Computed values

compound  space group  functional  remark  result
TlInS2  R3m, No. 160  PBEsol  -  directionally averaged hole effective mass (harmonic mean) 0.326 m_0; Voigt–Reuss–Hill shear modulus 24.79 GPa; E_Hill 64.45 GPa; elastic stiffness coefficient c11 87.81 GPa; elastic stiffness coefficient c12 39.28 GPa
Ca2BrCl7  P1, No. 1  r2SCAN+D4  -  directionally averaged hole effective mass (harmonic mean) 2.087 m_0
AlNbO4  Cmmm, No. 65  r2SCAN  -  directionally averaged hole effective mass (harmonic mean) 1.636 m_0
HgSnCl6  R-3, No. 148  PBEsol  -  directionally averaged hole effective mass (harmonic mean) 1.598 m_0; Voigt–Reuss–Hill shear modulus 7.94 GPa; E_Hill 21.36 GPa; elastic stiffness coefficient c11 30.61 GPa; elastic stiffness coefficient c12 14.94 GPa
Bi2Cl2I3Br  P1, No. 1  r2SCAN+D3(BJ)  -  directionally averaged hole effective mass (harmonic mean) 0.974 m_0
Sr4YSc7O16  Pm, No. 6  r2SCAN  -  directionally averaged hole effective mass (harmonic mean) 2.080 m_0; maximum phonon frequency at Γ (simulation cell) 651.5 1/cm; mixing energy relative to SrY2O4 and SrSc2O4 in the Pnma structure 11.65 meV atom⁻¹
Be2Mg2STe3  P-4m2  PBEsol+D3  doubtful  directionally averaged hole effective mass (harmonic mean) 0.534 m_0
BaSbBiO6  P312, No. 149  AM05  doubtful  directionally averaged hole effective mass (harmonic mean) 4.111 m_0
CdSbO2F  P21/m  HLE17  -  directionally averaged hole effective mass (harmonic mean) 1.112 m_0
Mg4GeSe4S  Cm  r2SCAN  -  directionally averaged hole effective mass (harmonic mean) 0.206 m_0; maximum phonon frequency at Γ (simulation cell) 249.7 1/cm; mixing energy relative to Mg4GeS5 and Mg4GeSe5 in the I4 structure 6.300 meV atom⁻¹
PbCu2O2  I41/amd, No. 141  PBEsol  doubtful  directionally averaged hole effective mass (harmonic mean) 0.931 m_0
YNbO4  Cmcm  r2SCAN  doubtful  directionally averaged hole effective mass (harmonic mean) 2.181 m_0